| Formula | Space group | System | Method | Average volume per atom [Å3/atom] |
|---|---|---|---|---|
| Sr₂FeCuO₄ | C2/m | at a pressure of 4.5 GPa | DFT-PBEsol | 13.8 |
| Hg₉Li | Pmmm | - | HISS | 24.0 |